Computed values

Calculations on Ba2LaAg5S6 in C2/m with r2SCAN yield a bandgap (r2SCAN, SOC not included) of 1.70 eV. Calculations on SBr3Cl in Pmn2_1 with r2SCAN yield a bandgap (r2SCAN, SOC not included) of 2.27 eV. With r2SCAN, we obtain for K3AuGe4 in Pmmn a bandgap (r2SCAN, SOC not included) of 0.97 eV. Calculations on C12H10N4 in P2_1/c with r2SCAN yield a bandgap (r2SCAN, SOC not included) of 2.40 eV.